Computed values

Task: estimate the rev-vdW-DF2 result for the dissociation of adsorbed Co(CO)₂ into adsorbed Co(CO) and CO on mixed Al/Co-terminated CoAl(110) precovered with 13.2 aluminum atoms per nm² (0.91 nm² of surface per periodic cell).
Answer: Co-C separation at the saddle point for the dissociating bond 2.50 angstrom, ν_imag of the transition state (magnitude, slab frozen) 133 cm-1, net charge on the adsorbate at the saddle point (Bader partitioning) -2.58 e and zero-point energy correction to the forward activation energy -0.03 eV